Calculated properties

We ran r²SCAN+rVV10 on H/β-Si₃N₄(101̄0) (1.5 adatoms per nm² on the initially bare surface) (1.32 nm² cell) (remark: from a provisional projection) and found that its ICOHP_avg,before of retained Si–N back bonds for surface Si that ends up bonded to 1 added H is -9.75 eV and its average Si-N back-bond ICOHP after surface modification (unbroken bonds, surface Si with 1 added H) is -7.84 eV.